Q: What does optB88-vdW//PBE0-D3(BJ) give for the gas-phase reaction Al(acac)I2 → Al(CH3C(O)CHC(CH2)O)I + HI (acac: acetylacetonate) (remark: not checked against measurements)?
A: The ΔH_rxn at 298 K is 263.1 kJ mol⁻¹.

Task: estimate the ωB97M-V//PBE0-D3(BJ) result for the gas-phase reaction IrCp(chd) + NH3 → Ir(NH2)(chd) + CpH (chd: 1,3-cyclohexadiene) (remark: not checked against measurements).
Answer: heat of reaction at 298 K (ΔH, negative if exothermic) 198.6 kJ mol⁻¹, Gibbs energy change on reaction at 298 K and 1 bar 186 kJ mol⁻¹, Gibbs energy change on reaction at 500 K and 1 bar 177 kJ mol⁻¹ and Gibbs energy change on reaction at 700 K and 1 bar 168 kJ mol⁻¹

Q: What does PW6B95-D3(BJ)//ωB97X-D3(BJ) give for the protonolysis reaction SiHCl₃(g) + CH₃OH(g) → SiCl₃OCH₃(g) + H₂(g)?
A: The heat of reaction ΔH at 298 K is -104.0 kJ mol⁻¹.

Q: What does CCSD(T)//PBE0-D3(BJ) give for the gas-phase reaction AlH2(CH3CH(CH3)O) → AlH2(CH3) + CH3CHO (remark: not checked against measurements)?
A: The ΔH_rxn at 298 K is 179.1 kJ mol⁻¹.

Q: What does CCSD(T)//ωB97X-D3(BJ) give for the gas-phase oxidative addition MoCl4 + CH3OH → MoH(CH3O)Cl4 (remark: the same calculation in ωB97M-V missed its lab check on transition metals' reaction enthalpies)?
A: The heat of reaction ΔH at 298 K is 91.3 kJ mol⁻¹.

Task: estimate the ωB97M(2)//PBE0-D3(BJ) result for the gas-phase reaction OCHNCO → HCO + NCO (remark: not checked against measurements).
Answer: ΔH_rxn at 298 K 393.5 kJ mol⁻¹

Q: What does PW6B95-D3(BJ)//ωB97X-D3(BJ) give for the gas-phase addition MoO2(acac)2 + HCl → MoO(acac)2(OH)Cl (acac: acetylacetonate) (remark: not checked against measurements)?
A: The heat of reaction ΔH at 298 K is 6.5 kJ mol⁻¹.

Task: estimate the ωB97M(2)//PBE0-D3(BJ) result for the gas-phase reaction Si(NHiPr)(OMe)3 → Si(NH2)(OMe)3 + propene (remark: not checked against measurements).
Answer: heat of reaction at 298 K (ΔH, negative if exothermic) 70.5 kJ mol⁻¹

Q: What does r2SCAN-D4//PBE0-D3(BJ) give for the gas-phase reaction Ru(EtCp)(dmpd) + H2O → Ru(dmpd)(OH) + EtCpH (dmpd: 2,4-dimethylpentadienyl) (remark: not checked against measurements)?
A: The heat of reaction at 298 K (ΔH, negative if exothermic) is 200.4 kJ mol⁻¹.

Q: What does PW6B95-D3(BJ)//ωB97X-D3(BJ) give for the protonolysis reaction IrCl₃(g) + CH₃OH(g) → Ir(CH₃O)Cl₂(g) + HCl(g) (remark: the same calculation in ωB97M-V missed its lab check on transition metals' reaction enthalpies; a ground state's spin is unsure; strong spin-orbit coupling is left out)?
A: The heat of reaction ΔH at 298 K is 23.0 kJ mol⁻¹.

Task: estimate the ωB97M-V//PBE0-D3(BJ) result for the gas-phase reaction WOBr4 → WBr4 + O (remark: not checked against measurements; unsure, as CCSD(T) disagrees).
Answer: ΔH_rxn at 298 K 539.0 kJ mol⁻¹

Task: estimate the rev-vdW-DF2//PBE0-D3(BJ) result for the gas-phase reaction CH3CHNH → CH3CHN + H.
Answer: ΔH_rxn at 298 K 375.1 kJ mol⁻¹